Task: estimate the r²SCAN result for Al$_{4}$Ni$_{5}$Mo [P4/mmm, #123] (+1% (001) biaxial strain).
Answer: out-of-plane strain ε$_{⊥}$ for the (001) orientation -1.399 %